First-principles data

| formula | functional | remark | ideal work of separation [J m-2] |
|---|---|---|---|
| ScSi(111)/CaF2(110) interface, fit 4 | r2SCAN+rVV10 | this method failed a lab check: work of separation | 0.665 |